[r²SCAN] amorphous InGaZnO4, Zn atom (bonded to 5 O; 3.95 Å from the defect) at an O vacancy holding one H (charge -1; as H on metal; the missing O was bonded to 1 In, 1 Ga and 2 Zn; nearest metals Ga at 1.7 Å, Zn at 2.0 Å, Zn at 2.4 Å, In at 3.1 Å and Ga at 3.2 Å) (remark: not checked against measurements; a learned potential made the glass; it may ionize in a larger cell; metals trap two of the electrons, and in HSE06 such forms are almost never as stable as charge +1; without the cell's charged background, about 0.2 eV higher per unit of positive charge; with the core hole its sign may differ): initial-state Zn 1s core-level binding energy shift relative to the Zn average in the defect-free film = -0.76 eV, initial-state contribution to the Zn 1s binding energy shift, referenced to the same atom with no defect present = -0.32 eV